Computed values

unmodified tungsten (110), ordered monolayer of the carboxylic acid C12H24O3 (R-COOH → RCOO* + ½ H2, R = 11-hydroxyundecyl), grafting density 4.04 molecules/nm², 2 per simulation cell / BEEF-vdW on rev-vdW-DF2 geometries (remark: not checked against measurements; a carboxylate has bent over, and binds through its carbon too) / monolayer formation energy per molecule from the uncoated substrate and the vapor (negative values favorable): -2.47 eV
diamond(111) surface with a full monolayer of H, one per top C atom, etch step (*C)3CH + HF(g) → (*C)3CF + H2(g) (HF replacing H), computational cell spanning 0.88 nm² in the surface plane / HSE06-D3(BJ)//r2SCAN+rVV10 (remark: r2SCAN+rVV10 missed its lab check on barriers) / E_act (adsorbed reactants → TS): 3.84 eV / ETS (relative to separated reactants): 3.74 eV / reverse barrier height measured from the adsorbed product state: 2.98 eV / overall energy barrier (largest increase from any state to a subsequent one, including desorption): 3.84 eV
α-cristobalite SiO2(101) slab with 4.9 single Si–OH groups per square nanometer of surface, reaction O-H* + POCl3 → O-POCl2* + HCl (first ligand exchange), calculated in a cell of 1.63 square nanometers / r2SCAN+rVV10 / ΔE_ZPE for the forward barrier from the adsorbed state: -0.05 eV / vibrational zero-point contribution to the saddle-point energy relative to the reactants at infinite separation: -0.02 eV / vibrational zero-point contribution to the adsorption energy ΔE_ads in the pre-reaction complex: 0.03 eV / ΔZPVE from isolated reactants to isolated products: -0.09 eV
the second intermediate in the aqueous cleavage of the Hf-N bond of HfF3-NH2 (a cluster model of the oxidised surface of a nitride of Hf) by HF2⁻, 3 further explicit waters, etchant at 1 mol/L, a path on which the metal first binds the new group; at this point: with the bond whole and a new group other than water on the metal / B3LYP-D4/C-PCM / Hf–N_LG distance (LG: leaving group): 2.359 Å